{"formula": "InSbSe", "sg": "C2/m", "xc": "r2SCAN", "enthalpy of formation [eV atom⁻¹]": -0.33}